First-principles data

compound; case; method; remark; result
4H-SiC; Fe incorporated on the Si sublattice (Fe_{Si}), Si_h site, net magnetic moment 5 μB when the charge is -1 and 4 μB when it is -2; HSE06 hybrid DFT; such barriers missed their lab check, and real ones can be far lower; "height of the crossing point above the initial-state minimum in the configuration coordinate diagram, electron capture at q = -1 0.00 eV; nonradiative electron capture barrier in the Marcus approximation, charge state -1 before capture 0.00 eV"
baddeleyite-type HfO2; Cu-La pair (Cu_{i}–La_{Hf}), μ_tot(q = +1) = 1 μB, μ_tot(q = 0) = 0 μB; DD-r2SCAN; "one vibration describes it poorly; the host also self-traps holes; from an extrapolated curve; such barriers missed their lab check, and real ones can be far lower"; height of the crossing point above the initial-state minimum in the configuration coordinate diagram, hole capture at q = 0 0.64 eV